Computed values

When the Cd_Al defect (site 2 of 2) in NbNiAl2 (I-4m2, No. 119) (25% Cd) is calculated with r²SCAN, the lattice parameter along the a axis is 3.872 Å, the cell length c is 8.092 Å, the average distance from the dopant site to its 12 nearest neighbors is 2.788 Å and the change in cell volume per atom is 4.364 %. We ran r²SCAN on the Os_Fe defect in FeAl3Si2 (Pbcn, No. 60) (1 in 4) and found that its lattice parameter along the a axis is 6.082 Å, its lattice parameter b is 6.080 Å, its cell length c is 9.466 Å, its average distance from the dopant site to its 10 nearest neighbors is 2.541 Å and its change in cell volume per atom is 2.598 %. We ran r²SCAN on the Ca_Ag defect in chalcopyrite AgInSe2 (I-42d, No. 122) (1 in 8) and found that its lattice parameter along the a axis is 6.206 Å, its cell length c is 11.98 Å, its average distance from the dopant site to its 4 nearest neighbors is 2.835 Å and its change in cell volume per atom is 2.777 %. When Ru3Co6Cu5 (P3m1, No. 156) is calculated with GGA-PBEsol (remark: doubtful), the lattice parameter along the a axis is 2.556 Å and the cell length c is 28.49 Å. When the Sc_Ti defect in TiTa4NbC6 (Pmm2, No. 25) (1 in 4) is calculated with r²SCAN, the lattice parameter along the a axis is 3.150 Å, the lattice parameter b is 4.457 Å, the cell length c is 9.446 Å, the average distance from the dopant site to its 6 nearest neighbors is 2.260 Å and the change in cell volume per atom is 0.624 %. We ran r²SCAN on Sc6MnGa5 (Immm) and found that its lattice parameter along the a axis is 4.679 Å, its lattice parameter b is 6.596 Å and its cell length c is 13.99 Å. When the Pt_Ta defect in wolframite InTaO4 (P2/c, No. 13) (25% Pt) is calculated with HSE, the lattice parameter along the a axis is 4.805 Å, the lattice parameter b is 5.769 Å, the cell length c is 5.203 Å, the average distance from the dopant site to its 6 nearest neighbors is 1.973 Å and the change in cell volume per atom is -0.437 %. When the In_Ge defect in WGe2 (I4/mmm, No. 139) (1 in 18) is calculated with r²SCAN, the lattice parameter along the a axis is 3.335 Å, the cell length c is 8.252 Å, the average distance from the dopant site to its 10 nearest neighbors is 2.785 Å and the change in cell volume per atom is 1.587 %.